Calculated properties

DFT (LDA) gives CsMo2O6 in Fd-3m a net magnetization of 0.00 μ_B/atom.
BLYP gives WNiO₄ in #13 ([100] axis strained by +3%, remaining dimensions unchanged) (remark: not the ground state) a net magnetization of 0.33 μ_B/atom.
DFT-r2SCAN predicts that VRb₄O₄ in #2 has a net magnetization of 0.11 μ_B/atom.
DFT-r2SCAN predicts that TiKSe₂ in #160 (biaxial ε_∥ = -4.5%, (0001) plane) has a net magnetization of 0.22 μ_B/atom.